Q: What does PET-OMAD-S+D3(BJ) (machine-learned potential) give for cubic antiperovskite Sr3NSb (biaxially strained by +0.8% in the (111) plane)?
A: The V/N is 26 A^3/atom.